* Fe₅Ni₆Ge, thin film exposing the (001) face, thickness ≈ 10 Å, indices referred to the ordered cell: PBEsol N(E) within ~0.2 eV of E_F 0.869 states/eV per atom, spin polarization around the Fermi energy -48.97 %, largest on-site spin moment 2.975 μB
* Ta₃Mo [Pmma], (100)-oriented surface, 6.9 Å thick film: r²SCAN N(E) within ~0.2 eV of E_F 1.098 states/eV per atom
* TiPt₇ [I4/mmm], (100)-oriented surface, 7.8 Å thick film: r²SCAN N(E) within ~0.2 eV of E_F 0.905 states/eV per atom
* TiNiSi₂, thin film exposing the (100) face, ~11 Å thick, indexed on the ordered crystal's axes, outermost Ti replaced by Zr: rev-vdW-DF2 N(E) within ~0.2 eV of E_F 0.711 states/eV per atom
* La₄InTe₃ [I4/mmm], (100)-oriented surface, 16.0 Å thick film: rMS-RPBEl N(E) within ~0.2 eV of E_F 0.441 states/eV per atom
* NiV2Se4 [C2/m], (010) surface, 6.7 Å film: PBEsol N(E) within ~0.2 eV of E_F 0.844 states/eV per atom
* ordered HfAs₀.₅P₀.₅ [R3m], (112̄0)-oriented surface, 5.5 Å thick film: HSE06 N(E) within ~0.2 eV of E_F 0.339 states/eV per atom
* Rh [R-3m], (0001) surface, 13.1 Å film: rMS-RPBEl N(E) within ~0.2 eV of E_F 1.617 states/eV per atom
* Sc5MnCu4 [P4/mmm], (101) surface, 12.5 Å film: EV93 N(E) within ~0.2 eV of E_F 0.846 states/eV per atom, spin polarization around the Fermi energy -12.37 %, largest on-site spin moment 2.765 μB
* V₁₁Fe [Immm], (001)-oriented surface, 18.6 Å thick film: HISS N(E) within ~0.2 eV of E_F 0.864 states/eV per atom
* LaHfAs₂ [R3̄m]: PBEsol N(E) within ~0.2 eV of E_F 0.397 states/eV per atom, avg. Fermi velocity v_F 6.144 10⁵ m/s
* PdGaO₂ [R3̄m], (112̄0)-oriented surface, 8.8 Å thick film: LDA N(E) within ~0.2 eV of E_F 0.300 states/eV per atom
* Ni₃CuSn₃ [Cm]: TM N(E) within ~0.2 eV of E_F 0.531 states/eV per atom
* Sc₂Rh₆B [Fm3̄m], (111)-oriented surface, 13.7 Å thick film: r²SCAN N(E) within ~0.2 eV of E_F 0.822 states/eV per atom
* La₂Fe₂Al₂C [C2/m]: LDA N(E) within ~0.2 eV of E_F 0.703 states/eV per atom
* IrNi₂Sb₆ [P3̄1m], (112̄0)-oriented surface, 13.3 Å thick film: vdW-DF-cx N(E) within ~0.2 eV of E_F 0.458 states/eV per atom
* NiAu₄Cu₅ [P4/mmm], (110)-oriented surface, 6.2 Å thick film: AM05 N(E) within ~0.2 eV of E_F 0.494 states/eV per atom
* Ta₈Sn [I4/mmm], (100)-oriented surface, 14.7 Å thick film: r²SCAN N(E) within ~0.2 eV of E_F 0.975 states/eV per atom
* TiAuZn₂ [F4̄3m], (110)-oriented surface, 8.8 Å thick film: r²SCAN+SOC N(E) within ~0.2 eV of E_F 0.546 states/eV per atom
* CuSn₂ [Fm3̄m], (111)-oriented surface, 18.5 Å thick film: r²SCAN N(E) within ~0.2 eV of E_F 0.431 states/eV per atom
* Sr₂NiGe₂ [C2/m]: PBEsol N(E) within ~0.2 eV of E_F 0.650 states/eV per atom
* Hf₂CrIn [P4/mmm], (110)-oriented surface, 6.9 Å thick film: PBEsol+SOC N(E) within ~0.2 eV of E_F 1.130 states/eV per atom, largest on-site spin moment 1.569 μB, magnitude of the largest atomic orbital magnetic moment 0.088 μB
* SrRhGa₃ [I4mm], (100)-oriented surface, 13.0 Å thick film: r²SCAN (remark: doubtful: the cell's symmetry or starting geometry may have kept it from a lower structure) N(E) within ~0.2 eV of E_F 0.521 states/eV per atom
* La3Au2Si4 [C2/m], (001) surface, 8.3 Å film: HSE12 N(E) within ~0.2 eV of E_F 0.353 states/eV per atom
* Sc₅NiAg₄, thin film exposing the (110) face, thickness ≈ 9 Å, indices referred to the ordered cell: PBEsol N(E) within ~0.2 eV of E_F 0.984 states/eV per atom
* RuFe₂Al₃ [P4/mmm], (110)-oriented surface, 8.2 Å thick film: r²SCAN N(E) within ~0.2 eV of E_F 0.659 states/eV per atom, spin polarization around the Fermi energy -36.26 %, largest on-site spin moment 2.539 μB
* WMoCrC3 [P3m1]: r²SCAN+rVV10 N(E) within ~0.2 eV of E_F 0.210 states/eV per atom
* TiAuCuIn [F-43m], (110) surface, 9.0 Å film: r²SCAN N(E) within ~0.2 eV of E_F 0.587 states/eV per atom
* Ni₂CuIn₂, thin film exposing the (112̄0) face, thickness ≈ 8 Å, indices referred to the ordered cell: BLYP N(E) within ~0.2 eV of E_F 0.617 states/eV per atom
* U2Rh2In [P4/mbm], (100) surface, 3.8 Å film: BEEF-vdW N(E) within ~0.2 eV of E_F 1.827 states/eV per atom, spin polarization around the Fermi energy 66.06 %, largest on-site spin moment 2.299 μB
* Zr4CoPt [P4/mcc], (101) surface, 8.3 Å film: PBEsol N(E) within ~0.2 eV of E_F 1.145 states/eV per atom
* MnFe₇ [I4/mmm], (100)-oriented surface, 3.9 Å thick film: HISS N(E) within ~0.2 eV of E_F 0.165 states/eV per atom, spin polarization around the Fermi energy 19.14 %, largest on-site spin moment 4.032 μB